an isolated pair of neutral N and Hf atoms, lowest electronic state found, the interaction energy over the bare nuclei's repulsion; scalar-relativistic r2SCAN (remark: not checked against measurements; lacks spin-orbit coupling, which matters here); screening function Φ(R = 1.4 Å) -0.000338; screening function Φ(R = 1.5 Å) -0.000860
pair of neutral Cu and I atoms in vacuum, lowest state found, V(r)/(Z_1Z_2e²/4πε_0r); scalar-relativistic r2SCAN (remark: not checked against measurements); screening function Φ(R = 0.3 Å) 0.127; screening function Φ(R = 0.35 Å) 0.0994; screening function Φ(R = 0.4 Å) 0.0799; screening function Φ(R = 0.45 Å) 0.0638; screening function Φ(R = 0.5 Å) 0.0505; screening function Φ(R = 0.6 Å) 0.0330
an isolated pair of neutral Nb and Cd atoms, lowest electronic state found, the interaction energy over the bare nuclei's repulsion; scalar-relativistic r2SCAN (remark: not checked against measurements); screening function Φ(R = 0.7 Å) 0.0240; screening function Φ(R = 0.8 Å) 0.0161; screening function Φ(R = 0.9 Å) 0.0110; screening function Φ(R = 1 Å) 0.00764; screening function Φ(R = 1.1 Å) 0.00544; screening function Φ(R = 1.2 Å) 0.00393
pair of neutral K and Ga atoms in vacuum, lowest state found, V(r)/(Z_1Z_2e²/4πε_0r); scalar-relativistic r2SCAN (remark: not checked against measurements); screening function Φ(R = 0.5 Å) 0.0662; screening function Φ(R = 0.6 Å) 0.0425; screening function Φ(R = 0.7 Å) 0.0287; screening function Φ(R = 0.8 Å) 0.0205; screening function Φ(R = 0.9 Å) 0.0151; screening function Φ(R = 1 Å) 0.0112
an isolated pair of neutral O and Co atoms, lowest electronic state found, the interaction energy over the bare nuclei's repulsion; scalar-relativistic r2SCAN (remark: not checked against measurements); screening function Φ(R = 0.125 Å) 0.420; screening function Φ(R = 0.15 Å) 0.365; screening function Φ(R = 0.2 Å) 0.276; screening function Φ(R = 0.25 Å) 0.213; screening function Φ(R = 0.3 Å) 0.169; screening function Φ(R = 0.35 Å) 0.138
an isolated pair of neutral Os and Pb atoms, lowest electronic state found, the interaction energy over the bare nuclei's repulsion; scalar-relativistic r2SCAN (remark: not checked against measurements; lacks spin-orbit coupling, which matters here); screening function Φ(R = 1.2 Å) 0.00202; screening function Φ(R = 1.3 Å) 0.00142; screening function Φ(R = 1.4 Å) 0.000993; screening function Φ(R = 1.5 Å) 0.000690; screening function Φ(R = 1.6 Å) 0.000474; screening function Φ(R = 1.8 Å) 0.000186
an isolated pair of neutral Ti and Xe atoms, lowest electronic state found, the interaction energy over the bare nuclei's repulsion; scalar-relativistic r2SCAN (remark: not checked against measurements; r2SCAN's free Ti atom has a configuration that isn't the lowest in CCSD(T)); screening function Φ(R = 1.6 Å) 0.00196; screening function Φ(R = 1.8 Å) 0.00109; screening function Φ(R = 2 Å) 0.000578; screening function Φ(R = 2.2 Å) 0.000292; screening function Φ(R = 2.4 Å) 0.000138; screening function Φ(R = 2.6 Å) 5.84e-05
free pair of neutral magnesium atoms, lowest state found, V(r)/(Z_1Z_2e²/4πε_0r); scalar-relativistic r2SCAN (remark: not checked against measurements); screening function Φ(R = 2.4 Å) 0.00115; screening function Φ(R = 2.6 Å) 0.000578; screening function Φ(R = 2.8 Å) 0.000207; screening function Φ(R = 3 Å) -1.76e-05; screening function Φ(R = 3.25 Å) -0.000161